Computed values

Compound & Symmetry & Case & Method & Remark & Result \\
\hline
amorphous HfO2 on amorphous InGaZnO4 & - & O atom (bonded to 1 H at 1.00 Å and 2 Ga at 1.89 to 1.95 Å; bonded to the added H; 3.3 Å into the amorphous InGaZnO4 from the interface) at interstitial H (charge +1; 4.0 Å into the amorphous InGaZnO4 from the interface) in a stack & r2SCAN ΔSCF on HSE06 geometries & atoms' shifts narrowly missed their lab check; one small model of the interface & core-level O 1s binding-energy shift (relative to the mean line inside the amorphous InGaZnO4 without the defect) 1.49 eV \\
Zr-doped α-Ga₂O₃ (R-3c) with 6.25% of the Ga sites substituted (2.6×10²¹ cm⁻³) & - & regularly spaced neutral dopants, constrained to the pristine r2SCAN cell, no SO coupling & LAK on r2SCAN geometries & the same calculation in HSE06 missed its lab check; dopant states pin the Fermi level, so the carrier count is an estimate & calculated change in the band gap on doping (between the host-like band edges) 0.276 eV \\
a-W₆₀Si₁₅N₂₅ & - & melt-quenched, static structure & PBEsol + Kubo-Greenwood & the same calculation in r2SCAN missed its lab check on glasses; quenched so fast that a real film may be bonded otherwise; a learned potential made the glass & residual resistivity 183 μΩ cm \\
3C-SiC (F-43m) with B on 1.56% of the Si sites (7.6×10²⁰ cm⁻³) & - & periodic array of neutral dopants, at the undoped r2SCAN lattice, no spin-orbit coupling & r2SCAN meta-GGA & not checked against measurements & calculated band gap of the undoped host 1.720 eV \\
a-InGaZnO (In:Ga:Zn = 1:2:1) & - & O atom (bonded to 1 In, 2 Ga and 1 Zn; 3.47 Å from the defect) at interstitial H (charge +1; as a hydroxyl; nearest metals Ga at 2.4 Å, Zn at 2.6 Å, Ga at 2.7 Å, Ga at 3.3 Å and In at 3.4 Å) & r2SCAN meta-GGA & not checked against measurements; a learned potential made the glass; without the cell's charged background, about 0.2 eV higher per unit of positive charge; with the core hole its sign may differ & initial-state O 1s binding-energy shift (relative to its element's mean in the defect-free film) 0.42 eV; initial-state O 1s binding-energy shift (relative to the same atom without the defect) 0.14 eV \\
hydroxylated m-HfO₂(001) (7.6 μ-OH per nm²) & - & band of the O-H stretch of hydrogen-bonded OH bonded to two Hf (the lower in wavenumber of 2 such; one mode per cell) at the reacting site before the step O-H* + O-HfCl3* → (O)2HfCl2* + HCl (earlier: HfCl4 binds at O-H and loses Cl as HCl; one surface proton had also moved), 1.1 nm² surface cell & r2SCAN+rVV10 & such values missed their lab check in r2SCAN+rVV10; rough for a hydrogen-bonded group & anharmonic wavenumber (Morse estimate) 2857 cm-1 \\
a bilayer of H-WSTe (S-W-Te from the bottom) in AbA BaB stacking & - & sites lettered from the bottom, anions in capitals & HSE06-D3(BJ) on r2SCAN+rVV10 geometries & not checked against measurements & electrostatic potential step (vacuum above minus below) 2890.6 mV \\
alpha-quartz GeO₂ & P3₁21, no. 152 & Al on the Ge site paired with Si on the Ge site, charge -1, C1 symmetry, local vibrational mode: the highest of 11, mainly a stretch of O-Si & HSE06 at r2SCAN's lattice & its lab check passed, but had no case like this & harmonic wavenumber 1107 cm-1 \\
4H-CSi & P6₃mc, no. 186 & B on the Si site paired with vanadium on the Si site, 4H polytype, charge 0, on the Si site with 4 C at 1.89 to 1.90 Å and the Si site with 4 C at 1.88 to 1.89 Å, atom: C with 1 B at 1.82 Å, 1 V at 1.90 Å and 2 Si at 1.90 Å, 1.8 Å from the defect & PBEsol ΔSCF on r2SCAN geometries & such values missed their lab check & core-level C 1s binding-energy shift (relative to the same site in the perfect crystal) -0.15 eV; core-level C 1s binding-energy shift (relative to the mean over C's sites in the perfect crystal) -0.18 eV \\
α-cristobalite SiO₂(101) surface with 4.9 single silanol groups per nm² & - & band of the antisymmetric Si-Cl stretch of Cl bonded to Si (3 modes per cell) at the reacting site after the step O-SiMe3* + Si2Cl6 → O-Si(SiCl3)Cl2* + SiMe3Cl (earlier: SiMe3(NMe2) binds at O-H and loses NMe2 as HNMe2; SiCl3 = trichlorosilyl), 1.6 nm² surface cell & r2SCAN+rVV10 & the product may have lower forms & mean length of the stretching bonds 2.036 Å; Cartesian force constant between the bond's two atoms (along the bond) 15.6 eV/Å² \\
initial complex of TiH₃Cl with SiH₄ on the gas-phase ligand-exchange pathway to TiH₄ + SiH₃Cl & - & in the singlet electronic state & ωB97X-D3(BJ) & - & H-Si Mayer bond order (additional bond between the two reactants) 0.30; total Hirshfeld charge on the first reactant's atoms -0.15 e \\
inward diffusion of N at the Mo/Si-terminated tetragonal MoSi2(110) surface & - & the most weakly bound atom of an adsorbed layer of 5.6 N atoms/nm² (3 per cell), with the others left on the surface, from its most stable site up to 2.15 Å deep to that 2.15 to 4.3 Å deep & RPBE on rescaled rev-vdW-DF2 geometries & not checked against measurements; metastable, as a structure with another adatom moved lies lower; not the effective barrier, as the route passes a lower minimum that would trap the atom & energy of the saddle point relative to the starting site (without zero-point energy) 2.21 eV \\
a-InGaZnO (In:Ga:Zn = 1:4:1) & - & Ga atom (bonded to 4 O; 3.59 Å from the defect) at interstitial H (charge -1; as H on metal; nearest metals Ga at 1.5 Å, Ga at 2.6 Å, Ga at 2.6 Å, In at 2.9 Å and Zn at 3.2 Å) & r2SCAN meta-GGA & such values missed their lab check; a learned potential made the glass; usually not the lowest form at this charge; includes a lasting rearrangement of the glass & quadrupole coupling C_Q of ⁷¹Ga 16.2 MHz; field-gradient asymmetry η 0.24 \\
five-coordinate site of ScF₃(100) & - & ligand transfer F* + GeCl4 → Cl* + GeFCl3, which hands Cl to a top Sc atom (originally bonded to 5 F), 1.62 nm² supercell & rev-vdW-DF2//r2SCAN+rVV10 & not checked against measurements & adsorption energy before reaction (negative if bound) -0.45 eV; reaction energy (from the separated reactants to the separated products) 0.25 eV; reaction energy (from the separated reactants to the adsorbed products, before desorption) -0.22 eV; desorption energy of the gaseous product 0.47 eV \\
β-Ga2O3 & C2/m & Os on Ga's site, charge +2, spin 3/2, on the Ga site with 6 O at a mean 2.00 Å, about Cs symmetry, nucleus: Ga with 4 O at 1.81 to 1.90 Å, 3.41 Å from the atom with the most spin, mean of 2 alike & r2SCAN on HSE06 geometries & - & quadrupole coupling eQVzz/h of ⁶⁹Ga 26.3 MHz; net spin on the atom (in its Voronoi cell) 0.008 electrons \\
Al(dmap)(CH3) adsorbed on Al-terminated θ-CuAl2(001) precovered with 3.3 dmap per nm² & - & 1.83 nm² cell, dmap: 1-dimethylamino-2-propoxide & RPBE//rev-vdW-DF2 & the same calculation in rev-vdW-DF2 missed its lab check on clean surfaces & formation energy (against Al(s), CH4(g), H2O(g), NH3(g) and H2(g)) 7.13 eV \\
interfacial diffusion of In along the Ti-terminated Cu(111)–TiN(111) coincidence boundary & - & 4:3 coincidence cell, rotation angle 30°, TiN strained by -2.4% and -2.4% & DFT (PBEsol) & the same calculation in r2SCAN missed its lab check; an idealized interface; may depend on the cell's width & segregation energy from its most stable site in bulk Cu (negative if bound) -0.18 eV \\
oxygen vacancy near the a-SiO₂/β-Ga₂O₃(2̄01) interface & - & 6.1 Å into the β-Ga2O3 from interface 1, total charge +1, reaction: H in the O vacancy → the vacancy + H on a nearby anion & r2SCAN meta-GGA & one path at one site in one model; not checked against measurements & forward barrier 1.72 eV; reverse barrier 0.92 eV; reaction energy (final less initial state) 0.80 eV \\
aqueous oxidation of the Si-B bond of Si(OH)3-BH3⁻ (a cluster model of boron-doped silicon) by HO2⁻ & - & single-step oxidation in 1 M etchant, 3 extra water molecules treated explicitly & PBE0-D3(BJ)/SMD//B3LYP-D4 & this method missed its lab check; continuum solvation is poor at so high a charge & Gibbs energy of the reactant complex relative to the separated reactants (25 °C) 12.4 kJ/mol; Gibbs energy of the transition state relative to the separated reactants (Si-O forms, B-O forms, Si-B breaks, O-O breaks and H transfer, 25 °C) 76.8 kJ/mol; Gibbs energy of the product complex relative to the separated reactants (25 °C) -468.5 kJ/mol \\
P in place of one Si atom 5.0 Å below the Si/Ti-terminated TiSi(210) surface & - & axes b < c < a & BEEF-vdW on rescaled rev-vdW-DF2 geometries & the same calculation in rev-vdW-DF2 missed its lab check on pure metals & substitution energy (P taken from gaseous PH3 minus 3/2 H2, Si returned to solid Si) -0.62 eV \\
Ir(111), with a quarter layer of O in fcc hollows (2×2) & - & gain peak (mostly the C-C stretch of CH bonded to two C and Pt; the lower in wavenumber of 2 such) in the infrared difference spectrum (after less before, reacting groups only, field normal to the surface, 20 cm-1 line width) of the step Pt(MeCp)Me3 → C9H15Pt* + H* (Pt(MeCp)Me3 dissociates at a C-H bond of the ring's methyl), 1.0 nm² cell & r2SCAN+rVV10 & not checked against measurements; the product may have lower forms & infrared intensity gained (per cell, as that of one line of the same height) 10 km/mol \\
fluorinated (110) face of rutile-phase SnO₂ carrying 9.3 fluorine atoms per square nanometer & - & ligand transfer F* + HBr → Br* + HF, which hands Br to a top Sn atom (originally bonded to 5 O and 1 F), 1.29 nm² supercell & RPBE//r2SCAN+rVV10 & not checked against measurements; sensitive to the slab's thickness & adsorption energy before reaction (negative if bound) 0.01 eV; reaction energy (from the separated reactants to the separated products) -0.19 eV; reaction energy (from the separated reactants to the adsorbed products, before desorption) -0.15 eV; desorption energy of the gaseous product -0.04 eV \\
ordered Mg₀.₅Zn₀.₅Se & P4̄m2, no. 115 & Li on the Zn site, alloy with ordered site occupancies & r2SCAN+rVV10 with HSE06 band edges + a polaron self-interaction correction & the host's gap may be too narrow; this method missed its lab check & transition level above valence band (0/-1) 0.53 eV; transition level below conduction band (0/-1) 2.41 eV \\
(100)-oriented orthorhombic Hf₀.₅Zr₀.₅O₂ on amorphous SiO₂ & - & O vacancy with added Cl (charge +1; 0.6 Å into the orthorhombic Hf0.5Zr0.5O2 from the interface; nearest its centre are Cl at 0.0 Å, Zr at 2.4 Å and Hf at 2.5 Å) in a stack & PBEsol on HSE06 geometries & atoms' shifts narrowly missed their lab check; one small model of the interface; the alloy is an ordered stand-in & initial-state Zr 3d binding-energy shift caused by the defect (one atom 3.1 Å from the defect's centre) 0.22 eV \\
GaN(0001) with three Cl for every four top Ga atoms & - & top Ga atom (originally bonded to 3 N and 2 Cl) carrying 1 C2H5 (the surface has 1 Cl fewer), 1.05 nm² supercell & r2SCAN+rVV10 & the polar slab has an unscreened field & Bader charge of the Ga atom 1.49 e; total Bader charge of the ligands -0.33 e; outward displacement of the Ga atom 0.15 Å; length of the Ga atom's shortest bond to the surface 1.99 Å; number of the Ga atom's remaining bonds to the surface 3 \\
CMo₂ & Pbcn, no. 60 & ζ-Fe₂N type, a < c < b, shear system (010)[100] with the other five stress components relaxed & r2SCAN meta-GGA & - & lowest phonon frequency (of the zone-centre optical modes, negative if imaginary, at 14% shear strain) 2.33 THz \\
the reaction ZrHCpCl2* + H* → ZrCpCl2* + H2* on Al-terminated D023-ZrAl3(110) & - & - & harmonic transition-state theory on rev-vdW-DF2 & this method missed its lab check on barriers; a lower minimum lies just before the saddle & log10 of the forward rate constant in s⁻¹ (200 °C, per site at unit coverages) -1.3; log10 of the forward rate constant in s⁻¹ (300 °C, per site at unit coverages) 1.3; log10 of the forward rate constant in s⁻¹ (400 °C, per site at unit coverages) 3.2 \\
Co & P63/mmc & free-standing 1.19 nm thick (0001) film, 6 atomic layers, with 9.6 H atoms/nm² adsorbed in an ordered layer on the top face & DFT (PBEsol) & - & largest atomic magnetic moment 1.69 μB; lowest atomic magnetic moment (negative if opposed to the largest) -0.02 μB; net sum of the atomic magnetic moments (per 13-atom cell) 19.07 μB \\
a shorted capacitor of wurtzite Al0.67Sc0.33N (0001) between IrO2-ended SrIrO3(001) electrodes & - & 8 cation planes thick, ordered alloy with zigzag chains of the rarer cation, cubic perovskite SrIrO3 strained to fit the film, single domain, polarity named as it started, at the interface that the polarization points away from & r2SCAN+rVV10 & not checked against measurements; the electrode is strained by up to 5.1%; the film didn't stay uniform, so its phase and any polarization are only the starting ones; an electrode reconstructed; an interface reacted; the film reconstructed here & areal density of N-N bonds 1.2 per nm²; shortest length of N-N bonds 1.32 Å; mean length of N-N bonds 1.32 Å \\
clean InAs(001)-β2(2×4) & - & reaction GaCl3(g) → GaCl2* + Cl* (dissociative adsorption; GaCl2 goes to the As atom and Cl to the In atom) at a threefold atom at the trench's edge and the dimer atom that it bears (bare In and bare As), 2.96 nm² cell & HSE06-D3(BJ)//r2SCAN+rVV10 & r2SCAN+rVV10 missed its lab check on barriers; a lower path may exist & activation barrier (from the adsorbed state) 0.67 eV; transition-state energy (relative to the separated reactants) -1.26 eV; reverse barrier 0.05 eV \\
(2×2)-O_hcp/Ru(0001) at θ_O = 0.25 & - & C atom (in C6H8Ru; bonded to 2 H and 2 C; one of 2 alike) of reacted (benzene)(1,3-cyclohexadiene)ruthenium (split into C6H8Ru (on O and Ru) and C6H6 (with no bond to the surface)), at a coverage of 0.99/nm² & RPBE ΔSCF on r2SCAN+rVV10 geometries & not checked against measurements; other products may be lower & core-level C 1s binding-energy shift (relative to C bonded to 2 H and 2 C in gaseous Ru(C6H6)(chd), after adding the adsorbate-free surface's work function) 0.22 eV \\
hafnon (HfO₄Si) & - & B on the Si site paired with Ti on the Hf site, charge 0, spin 1/2, about Cs symmetry, nucleus: O with 1 Si at 1.62 Å, 1 Hf at 2.09 Å and 1 Ti at 2.26 Å, 2.67 Å from the atom with the most spin, mean of 2 alike & DD-PBE0 on HSE06 geometries & a lower, rearranged state exists & isotropic ¹⁷O hyperfine coupling a -3.84 MHz; axial ¹⁷O hyperfine coupling b (A∥ = a + 2b) -2.90 MHz; quadrupole coupling eQVzz/h of ¹⁷O 3.16 MHz; net spin on the atom (in its Voronoi cell) 0.014 electrons \\